Calculated properties

Calculations on Mo₃N₂Cl₁₁ (space group #29) with r²SCAN+U+rVV10 yield a mean Mo Bader volume of 11.2 Å^3, a mean N Bader volume of 15.0 Å^3 and a mean Cl Bader volume of 30.9 Å^3.
Calculations on SOF2 (space group P21/c) with r²SCAN+rVV10 yield a mean S Bader volume of 11.6 Å^3, a mean O Bader volume of 17.0 Å^3 and a mean F Bader volume of 15.3 Å^3.
Calculations on HfV₁₄W (space group #65) with DFT (r2SCAN) yield a mean Hf Bader volume of 15.6 Å^3, a mean V Bader volume of 13.5 Å^3 and a mean W Bader volume of 22.6 Å^3.
Calculations on Sr3Cr2MoO9 (space group P-3m1) with r²SCAN+U yield a mean Sr Bader volume of 15.4 Å^3, a mean Cr Bader volume of 7.3 Å^3, a mean Mo Bader volume of 8.2 Å^3 and a mean O Bader volume of 12.1 Å^3.
With DFT (r2SCAN), we obtain for Cr₃Mn (space group #123) a mean Cr Bader volume of 13.4 Å^3 and a mean Mn Bader volume of 13.7 Å^3.
With r²SCAN+rVV10, we obtain for NbOCl₃ (niobium(V) oxychloride) (space group #136) a mean Nb Bader volume of 10.3 Å^3, a mean O Bader volume of 14.4 Å^3 and a mean Cl Bader volume of 29.4 Å^3.
With DFT (r2SCAN), we obtain for Rh₃In₃Sn (space group #166) a mean Rh Bader volume of 19.1 Å^3, a mean In Bader volume of 17.6 Å^3 and a mean Sn Bader volume of 19.4 Å^3.
With DFT (r2SCAN), we obtain for Gd2Ti4O11 (space group C2/c) a mean Gd Bader volume of 14.3 Å^3, a mean Ti Bader volume of 7.0 Å^3 and a mean O Bader volume of 13.2 Å^3.